{"formula": "TaVMo6", "sg": "P4/mmm", "case": "neutral V-on-Mo antisite (site 2 of 3), 32-atom cell", "xc": "DFT-LDA", "density of states within about 0.4 eV of the Fermi level [states/eV per atom]": 0.570}
{"formula": "Sr2Cu3Ga4Ge", "sg": "P-4m2, tetragonal", "case": "In(Ge) center, substitution level 1/4", "xc": "HSE06 hybrid DFT", "density of states within about 0.4 eV of the Fermi level [states/eV per atom]": 0.332}
{"formula": "Ir3Zn2", "sg": "R-3m, rhombohedral", "case": "Ga(Zn) center, substitution level 1/14", "xc": "r2SCAN meta-GGA", "density of states within about 0.4 eV of the Fermi level [states/eV per atom]": 0.626}
{"formula": "MnFe2Ni3", "sg": "P4/nmm, tetragonal", "xc": "HSE06 hybrid DFT", "density of states within about 0.4 eV of the Fermi level [states/eV per atom]": 0.424, "spin polarisation near the Fermi level [%]": -53.79, "largest spin moment on one atom [μB]": 3.729}
{"formula": "Ba6Pt2PdAu", "sg": "R3", "xc": "r2SCAN meta-GGA", "density of states within about 0.4 eV of the Fermi level [states/eV per atom]": 0.601}
{"formula": "CaPtAuAl2", "sg": "P4/nmm, tetragonal", "case": "V(Al)^× center (5-fold site), 30 atoms/cell", "xc": "DFT (PBEsol)", "density of states within about 0.4 eV of the Fermi level [states/eV per atom]": 0.492}
{"formula": "HfZr3Ni6", "sg": "Cm, monoclinic", "xc": "DFT-LDA", "density of states within about 0.4 eV of the Fermi level [states/eV per atom]": 1.005}
{"formula": "Ba5Al5Sn", "sg": "P-6m2", "case": "Cd substituting for Sn, 1 in 4", "xc": "OFR2", "density of states within about 0.4 eV of the Fermi level [states/eV per atom]": 0.502}
{"formula": "W2B", "sg": "I4/mcm, tetragonal", "case": "Zn(W) center, substitution level 1/16", "xc": "DFT-LDA", "density of states within about 0.4 eV of the Fermi level [states/eV per atom]": 0.495}
{"formula": "TaNb2WCo8", "sg": "P3m1", "xc": "HISS", "density of states within about 0.4 eV of the Fermi level [states/eV per atom]": 0.699}
{"formula": "SrHf2N3", "sg": "C2/m, monoclinic", "case": "Cl(N) center (4-fold site), substitution level 1/15", "xc": "r2SCAN+SOC", "density of states within about 0.4 eV of the Fermi level [states/eV per atom]": 0.234}
{"formula": "Ti2In5", "sg": "P4/mbm", "xc": "DFT-LDA", "density of states within about 0.4 eV of the Fermi level [states/eV per atom]": 0.686}